Formula, Space group, Case, Theory, DOS near EF (about ±0.2 eV) [states/eV per atom]
monoclinic WCr5(100) surface, C2/m, slab thickness = 8.6 Å, DFT-HSE06, 0.557